compound, space group, functional, mean atomic volume [Å^3/atom]
Sr4PtTi3O12, P4/m, r²SCAN, 12.0
TlPuSiS4, P-1, r2SCAN+rVV10, 24.6
CsTl2LaF6, R3, r²SCAN, 23.3
C18H12N2O, Pc, r2SCAN+rVV10, 9.4
LaGa6Al, P4/mmm, r²SCAN, 20.0
BiAuS2, R-3m, r2SCAN+rVV10, 28.0
PdAu4Zn, C2/m, r²SCAN, 16.5
ScCoH3, Cmcm, r²SCAN, 7.8
hexagonal Laves phase CeOs2, -, r²SCAN, 18.2
CsLuZnTe2Se, Cmcm, r2SCAN+rVV10, 32.1
Tl2Mg3Cl8, C2/m, r2SCAN+rVV10, 26.8
Co2VSi, P4/mmm, r²SCAN, 10.8